Calculated properties

A Cl atom (in Cl5Si2; bonded to Si; one of 5 alike) of the adsorbed product of the step O-H* + Si2Cl6 → O-Si(SiCl3)Cl2* + HCl (SiCl3 = trichlorosilyl) on amorphous InGaZnO4 bearing 6.9 OH groups per square nanometer (θ = 0.86 nm⁻²) was studied in HSE06 ΔSCF on r²SCAN+rVV10 geometries (remark: its lab check passed, but had no case like this; one small patch, and a learned potential made the glass; the surface is metastable, as it has a lower form; the product may have lower forms), where its core-level Cl 2p3/2 binding energy (from the vacuum level of the adsorbate-free surface, calibrated to one measured line) equals 205.15 eV. Within r²SCAN+rVV10, a 5-atom Ag cluster on α-cristobalite SiO2(101) with 4.9 single silanols per nm² (lowest heaped or upright form) is found to have a shortest Ag-Ag distance within the cluster of 2.65 Å, a shortest distance to a surface O atom of 2.39 Å, a net Bader charge on the cluster of 0.10 e, a net Hirshfeld spin moment on the cluster of 1.0 μB and an adhesion energy against the free cluster frozen in this shape (positive if bound) of 1.36 eV.